Simulation summary

Formula & Space group & Case & Method & Result \\
\hline
RuHfSr₂O₆ & #127 & ε_biax = +1% in the (001) plane & DFT (r2SCAN) & volume per atom 13 Å³ per atom \\
ScMo₃N & #221 & at a pressure of 1.5 GPa & SCAN & DOS within ~0.2 eV of EF 0.854 states/eV per atom \\